DFT results

With HSE06-D3(BJ)//r2SCAN+rVV10, we obtain for the ligand transfer F* + In(CH3)3 → CH3* + InF(CH3)2, which hands CH3 to a top Si atom (originally bonded to 3 O and 1 F) on amorphous SiO2 with 4.1 F/nm² (1.45 nm² cell) (remark: not checked against measurements; one patch of a glass that a learned potential made; the surface is metastable, as it has a lower form) an initial-state adsorption energy E_ads (negative values indicate binding) of -0.74 eV, a reaction energy at infinite separation of both reactants and products of 0.11 eV, a reaction energy from the separated reactants to the adsorbed products, before desorption of -0.58 eV and a ΔE_des of the gaseous product of 0.68 eV. Calculations on the etch step (*Ge)2(*GeBr)GeBr + F2(g) → (*Ge)2GeBrF + *GeBrF (F2 breaking the Ge-Ge dimer bond) on Ge(100)-(2×1), with one Br on each dimer atom (1.28 nm² cell) with r2SCAN+rVV10 (remark: not checked against measurements) yield a binding energy of the reactant to the surface (negative if bound) of -0.19 eV, a ΔE (separated reactants → product) of -5.60 eV and a reaction energy at the most favourable site found (product relative to separated reactants) of -6.35 eV.